Simulation summary

Formula; Symmetry; System; Functional; Remark; Result
rhombohedral In6TeO12; R-3; O self-interstitial; r²SCAN with HSE06 band edges; -; "zero-phonon line for electron capture in charge state +1 1.65 eV; Franck–Condon relaxation energy on electron trapping by the +1 charge state 1.10 eV; ⟨ħω⟩ (e⁻ capture, initial q = +1) 71 meV; lower bound on the Huang–Rhys factor S for electron capture in charge state +1 15.6; classical barrier for electron capture by multiphonon emission at a center of charge +1 0.07 eV"
orthorhombic BaYCuTe2Se; Cmcm; Te antisite on the Se site, at the defect's most favorable μ limit; r²SCAN+rVV10 with HSE06 band edges; -; formation energy with the Fermi level at midgap 0.08 eV
tetragonal MgPd4Au3 intermetallic; I4/mmm; (101) slab, terminated by a half-occupied layer of Au, with Pd, Au, Pd and Mg beneath; r²SCAN; -; work function 5.00 eV
HgBeS2; I-42d; La on Hg's site; HSE; further charges may be stable; "transition level ε(+/0) measured from the VBM 2.48 eV; transition level ε(+/0) measured down from the CBM 0.02 eV; transition level ε(0/-) measured from the VBM 2.48 eV; transition level ε(0/-) measured down from the CBM 0.01 eV"
tetragonal Cs3ZnH5 (cesium zinc hydride); I4/mcm; H-site vacancy, crystallographic site 4c, frac. coords. [0, 0, 0]; r²SCAN with HSE06 band edges; further charges may be stable; "N_unpaired (q = +1) 0.00; N_unpaired (q = 0) 1"
hexagonal La3NiAlS7 (lanthanum nickel aluminum sulfide); P63; (10-10) slab, terminated by a half-occupied layer of Ni, with S beneath; r²SCAN; -; E_surf 0.72 J m⁻²
monoclinic Sr2V2O7 (strontium vanadium oxide); C2/m; Si substituting for vanadium; HSE; -; "transition level ε(0/-) measured from the VBM 1.65 eV; transition level ε(0/-) measured down from the CBM 3.24 eV"
monoclinic Tl2HfSe3 (thallium hafnium selenide); P21/m; (100) slab, Tl-terminated, with Se beneath, from the bulk band edges; HSE; -; electron affinity (EA) 2.81 eV
trigonal Li2PuI6 (lithium plutonium iodide); P-31m; -; HSE; -; calculated band gap energy E_g of the free-standing monolayer 1.50 eV
monoclinic Sn2TaSe6 (tin tantalum selenide); C2/m; -; r²SCAN+rVV10; -; "layer exfoliation energy 17.1 meV/Å^2; E_exf per atom 71 meV per atom; exfoliation energy from a more stable stacking 18.1 meV/Å^2; monolayer density of states at the Fermi level 0.18 per eV per atom; monolayer work function 5.35 eV"
monoclinic Cd3Se2S; Cc; Cd-site vacancy, Wyck. 4a, frac. coords. 0.02 0.42 0.01; HSE; further charges may be stable; "transition level ε(2+/0) measured from the VBM 0.58 eV; transition level ε(2+/0) measured down from the CBM 1.11 eV; transition level ε(0/2-) measured from the VBM 0.82 eV; transition level ε(0/2-) measured down from the CBM 0.87 eV"
scheelite-type LuVO4; I41/a; vanadium antisite on the Lu site; r²SCAN with HSE06 band edges; further charges may be stable; "N_unpaired (q = +2) 0.00; N_unpaired (q = +1) 1; N_unpaired (q = 0) 2; N_unpaired (q = -1) 3"
cubic PrTi2Al20 intermetallic; Fd-3m; (100) slab, terminated by 4 Al, with Al beneath; r²SCAN; -; work function 4.35 eV
monoclinic HfO2; P21/c; H on O's site, site 4e at 0.43 0.17 0.66, in the growth that favours it most; r²SCAN with HSE06 band edges; -; "defect formation energy at the valence band maximum (q = +1) -3.64 eV; defect formation energy at the valence band maximum (q = 0) 1.38 eV; defect formation energy at the valence band maximum (q = -1) 6.77 eV"
berlinite (AlPO4); -; hole self-trapping; r²SCAN; -; "polaron binding energy 0.79 eV; energy level above the valence band maximum 2.15 eV; lattice deformation energy 1.36 eV; activation energy for hopping 0.13 eV"
monoclinic TiIrSe4 (titanium iridium selenide); C2/m; -; r²SCAN+rVV10; -; E_form -0.77 eV per atom